With r²SCAN+rVV10//rev-vdW-DF2, we obtain for CH2C(O)CHC(C)O* dissociation into CH2C(CH)O* and CCO* on Ru(10-11) (remark: the same calculation in rev-vdW-DF2 missed its lab check) an activation energy from the adsorbed reactant of 1.29 eV.
With r²SCAN+rVV10//rev-vdW-DF2, we obtain for the elementary step cyclo[C(CH2CH3)CH2CH2CH2CH]* → cyclo[C(CH2CH3)CH2CH2CHCH]* + H* on the Mo(110) surface (remark: the same calculation in rev-vdW-DF2 missed its lab check) an activation energy from the adsorbed reactant of 0.35 eV and a transition-state energy relative to the gas-phase reactant of -1.62 eV.